DFT results

When Ge3N4 (I-43d) is calculated with r2SCAN, the crystallographic density D_x is 5.755 g/cm³, the mean nearest-neighbour (NN) spacing is 1.847 Å, the lattice parameter along the a axis is 6.812 Å and the ⟨d⟩ from the Ge site to its 4 NNs is 1.847 Å. In experiments on Ge3N4 (hexagonal), the density is 5.25 g/cm³ (powder, 298 K).
When a sheet of Sb2STe2 is calculated with r2SCAN, the lattice parameter along the a axis is 4.135 Å, the b lattice parameter is 15.09 Å, the mean nearest-neighbour (NN) spacing is 2.686 Å, the thickness excluding van der Waals radii is 7.323 Å, the distance from sulfur to the closest atom in its first coordination shell is 2.451 Å and the distance from sulfur to the furthest atom in its first coordination sphere is 2.451 Å.
When PbZnGeS4 (R3m) is calculated with LDA, the theoretical E_gap is 0.00 eV.
When Zr3Sn (Fm-3m, no. 225) (under uniaxial strain of +1.5% in the [111] direction) is calculated with PBE, the average DOS within approximately ±0.2 eV of the Fermi level is 1.470 states/eV per atom, the ⟨v_F⟩ is 2.210 10⁵ m/s, the E(ε) − E(0) is 1.838 meV per atom and the applied uniaxial stress (σ > 0 for tension) is 1.711 GPa.